Calculated properties

With GGA-PBEsol, we obtain for Ba5Bi3 (P63/mcm) a D(E) averaged from about 0.4 eV below to about 0.4 eV above E_F of 0.533 states/eV per atom.

With HSE06 hybrid DFT, we obtain for a neutral rhodium-on-aluminum antisite (Rh_Al) (8-fold site) in Al4CoRh3 (P4/mmm) (32-atom simulation cell) a D(E) averaged from about 0.4 eV below to about 0.4 eV above E_F of 0.214 states/eV per atom, a spin polarization around the Fermi energy of 29.57 %, a total magnetization of the cell of 5.031 μ_B and a maximum spin magnetic moment on a single atom of 1.213 μ_B.